1. H-terminated Si(100)-(2×1) (one H per dimer atom), Zr atom (bonded to 4 Cl and H) of intact adsorbed ZrCl4, θ = 0.85 nm⁻²: r2SCAN ΔSCF on r2SCAN+rVV10 geometries (remark: not checked against measurements; less sure for a transition metal in a compound) initial-state Zr 3d5/2 chemical shift referenced to Zr bonded to 4 Cl atoms in the free ZrCl4 molecule -0.32 eV